Simulation summary

Calculations on intermetallic MgPt7(110) (Fm-3m) with r²SCAN yield an E_surf of 1.90 J/m2.
Calculations on Zn2OsMn4TcC(112) (Pmmm) with r²SCAN yield an E_surf of 2.03 J/m2.
Calculations on the (110) surface of SmGdCrNiSi4 (Pmmn) with r²SCAN yield an E_surf of 1.56 J/m2.
With GGA-PBEsol, we obtain for intermetallic Nb2Fe(116) (I4/mmm) an E_surf of 2.58 J/m2.
With r²SCAN, we obtain for the (211) surface of NaSrP (P4/nmm) an E_surf of 0.62 J/m2.
With r²SCAN, we obtain for a (11-23) slab of yttrium manganese silicide (Y2Mn3Si) (R-3m) an E_surf of 1.36 J/m2.
Calculations on the (001) surface of Fe2AsSe3 (Pm) with r²SCAN yield an E_surf of 0.76 J/m2.
Calculations on a (201) slab of yttrium cobalt silicide (YCo4Si) (Cmmm) with r²SCAN yield an E_surf of 1.93 J/m2.
Calculations on the (11-23) surface of Ca2HfH8 (P-3m1) with r²SCAN (remark: perhaps lowered by a distortion) yield an E_surf of 0.01 J/m2.
Calculations on intermetallic Fe3Pt4(01-12) (R3) with r²SCAN yield an E_surf of 1.93 J/m2.
With r2SCAN+rVV10, we obtain for a (001) slab of nickel telluride (Ni3Te4) (C2/m) (no spin) an E_surf of 0.34 J/m2.
Calculations on CoFe4SiB2(310) (I4/mcm) with r²SCAN yield an E_surf of 2.42 J/m2.
With r²SCAN, we obtain for a (101) slab of beryllium tin phosphide (BeSnP2) (I-42d) an E_surf of 0.97 J/m2.
Calculations on the (001) surface of NaAl(SeO4)2 (C2/m) with r²SCAN (remark: may be polar) yield an E_surf of 1.10 J/m2.
With r²SCAN, we obtain for the (001) surface of NaGaH4 (I41/a) an E_surf of 0.13 J/m2.
Calculations on Nb2CuBr2F12(012) (P-1) with r2SCAN+rVV10 (remark: perhaps lowered by a distortion) yield an E_surf of 0.18 J/m2.
Calculations on MgCu2GeSe4(101) (Pc) with r2SCAN+rVV10 (remark: may be polar) yield an E_surf of 0.60 J/m2.
Calculations on In2TeS2(211) (I41md) with r2SCAN+rVV10 (remark: may be polar) yield an E_surf of 0.55 J/m2.
Calculations on a (10-1) slab of chromium molybdenum oxide (CrMoO3) (P2/c) with r2SCAN+U yield an E_surf of 1.52 J/m2.
Calculations on intermetallic MoCr2Al8(112) (C2/m) with r²SCAN yield an E_surf of 1.49 J/m2.
With r²SCAN, we obtain for Re2IrRhCu2S8(001) (I-42m) (remark: may be polar) an E_surf of 0.91 J/m2.
Calculations on a (31-1) slab of strontium iron ruthenium oxide (Sr2FeRuO6) (C2/m) with r²SCAN (remark: may be polar) yield an E_surf of 1.34 J/m2.
With r2SCAN+rVV10, we obtain for Co2MnO6H(010) (Pmn21) an E_surf of 1.41 J/m2.
Calculations on intermetallic TiAg2(0001) (P-3m1) with r2SCAN+D4 yield an E_surf of 1.04 J/m2.
With r²SCAN, we obtain for a (10-10) slab of gallium titanium nitride (GaTi4N3) (P63/mmc) an E_surf of 1.97 J/m2.
Calculations on a (2-1-13) slab of lithium ruthenium niobium oxide (Li2RuNbO6) (R3) with r²SCAN yield an E_surf of 1.28 J/m2.
With r²SCAN, we obtain for the (10-11) surface of ZrNb3Mn6Si2 (P3m1) an E_surf of 2.30 J/m2.
Calculations on a (001) slab of iron molybdenum fluoride (FeMoF6) (Imma) with r2SCAN+U yield an E_surf of 0.47 J/m2.
Calculations on intermetallic BaSr3Ag4Bi4(201) (C2/m) with r2SCAN+rVV10 yield an E_surf of 0.75 J/m2.
Calculations on a (103) slab of barium magnesium telluride (BaMgTe2) (Pnma) with r2SCAN+rVV10 yield an E_surf of 0.51 J/m2.
Calculations on a (211) slab of titanium tungsten silicide (TiW4Si3) (I4/mcm) with r²SCAN yield an E_surf of 2.38 J/m2.
Calculations on the (041) surface of La4Mn3CuSi4B12 (C222) with r²SCAN yield an E_surf of 1.57 J/m2.